First-principles data

Calculations on the reaction O-H* + NiCp2 → O-Ni(C5H5)* + CpH (first ligand exchange) on monoclinic HfO2(-111) ALD starting surface with 2.3 terminal hydroxyls and 2.3 bridging hydroxyls (OH) per nm² (1.31 nm² surface cell) with r²SCAN+rVV10 (remark: not checked against measurements; a structure isn't fully relaxed) yield a net reaction energy including product desorption, from separated reactants to separated products of 0.09 eV and a desorption energy of the gaseous product of 0.55 eV.
Calculations on the etch step (*N)2Si(OH)2 + H2O(g) + NH3(g) → (*N)Si(OH)3 + *NH + NH3(g) (H2O breaking the Si-N back bond, with NH3 as the proton's relay; once the site has reacted with 1 H2O; the site also has a dative bond to *NH2) on β-Si3N4 (0001) slab with 6.0 surface NH2 and 6.0 surface NH per square nanometer (1.50 nm² surface cell) with rev-vdW-DF2//r²SCAN+rVV10 (remark: not checked against measurements) yield an E_ads of both molecules together before reaction (negative if bound) of -0.91 eV.
With r2SCAN, we obtain for an O atom (bonded to 2 In and 2 Zn; 2.74 Å from the defect) at an O vacancy with one H 2.2 Å away (charge -1; as H on metal; the missing O was bonded to 2 In and 1 Zn; the metals nearest to the vacant site are In at 1.6 Å, In at 1.8 Å, Zn at 2.3 Å, In at 3.2 Å and In at 3.3 Å) in amorphous In-Zn oxide (In:Zn = 1:1) (remark: not checked against measurements; a learned potential made the glass; the structure isn't a minimum in HSE06; it may ionize in a larger cell; metals trap two of the electrons, and in HSE06 such forms are almost never as stable as charge +1; without the cell's charged background, about 0.2 eV higher per unit of positive charge; with the core hole its sign may differ) an O 1s XPS binding energy shift (initial-state approximation) referenced to the mean of all O sites in the defect-free film of 0.08 eV and an O 1s BE shift (initial state only, same atom, defective minus pristine) of 0.14 eV.
Calculations on gaseous TaCl4(StBu) (name: (tert-butanethiolato)tetrachlorotantalum) with binary-encounter-Bethe (BEB) theory on G0W0 levels//ωB97X-D3(BJ) (remark: not checked against measurements) yield a k_ion (Maxwellian electrons, k_BT = 2 eV) of 7.1e-16 m³/s, a k_ion (Maxwellian electrons, k_BT = 3 eV) of 6.5e-15 m³/s, a k_ion (Maxwellian electrons, k_BT = 5 eV) of 4.5e-14 m³/s and a k_ion (Maxwellian electrons, k_BT = 10 eV) of 2.4e-13 m³/s.